DFT results

With rev-vdW-DF2, we obtain for PH2 on Mo/N-terminated β-Mo2N(001) (remark: some starts fell apart, so it may be short-lived) a shortest bond from adsorbate P to surface Mo of 2.50 Å and a P-H bond length within the adsorbate of 1.43 Å.